DFT results

| compound | space group | system | theory | result |
|---|---|---|---|---|
| CrZnO2 | R-3m | - | PBEsol+DMFT | largest persistent d-electron local moment in the paramagnet 2.889 μ_B; max. instantaneous d moment 3.043 μ_B |
| Sr3ZrTi2O9 | Cmmm | 6 GPa | LAK | hole eff. mass (directional harmonic avg.) 1.375 m0 |